Crystal  Space group  Case  Functional  Remark  Result
ZnWO4  I4_1/a  -  DFT-r2SCAN  -  direction-averaged hole mass m_h (harmonic mean) 2.831 mₑ
HfNbS4  P-3m1  +2.4% uniaxial strain along [1-100]  DFT-HSE06  -  density of states within about 0.4 eV of the Fermi energy 0.293 states/eV per atom
PdAuCu3  C2/c  -  AM05  -  density of states within about 0.2 eV of the Fermi energy 0.311 states/eV per atom
SrMg2Ag4  I4/mmm  -  PET-OMat-S (machine-learned potential)  -  formation energy per atom -0.27 eV/atom
Pu2SOF2  P-4m2  P-4m2 ordering, 100% unlike pairs  DFT-HSE06  doubtful  calculated bandgap 2.66 eV
CdZn3Se3Te  Imm2  -  GW (G0W0 from r2SCAN)  -  calculated bandgap 1.64 eV
C4H8N2O2Se  P-1  (010)-plane biaxial strain: +0.5%  r2SCAN+D3(BJ)  doubtful  direction-averaged hole mass m_h (harmonic mean) 3.705 mₑ
Mg5Y3  I4/mmm  -  SOGGA11  -  density of states within about 0.2 eV of the Fermi energy 0.818 states/eV per atom
TiTa  Pmmn  -  EAM (force field)  -  K_0 142 GPa
KBa2BiO5  Immm  -  MACE-MPA-0 (machine-learned potential)  -  polycrystalline shear modulus in the Voigt-Reuss-Hill approximation 28.75 GPa; polycrystalline Young's modulus (Hill) 75.25 GPa; Hill-averaged Poisson ratio 0.308; longitudinal sound velocity v_l (polycrystalline) 4.307 km/s; transverse wave speed c_T in a polycrystalline solid 2.267 km/s; Debye temperature (elastic) 278.6 K
K4Li2AlGaP4  I222  at 4 GPa  DFT-r2SCAN  -  effective mass of electrons 0.75 mₑ
chalcopyrite AgAlS2  -  (100)-plane biaxial strain: -1%  PBEsol+D3  -  E(ε) − E(0) 0.832 meV per atom; half-trace of the in-plane stress tensor (compression negative) -0.649 GPa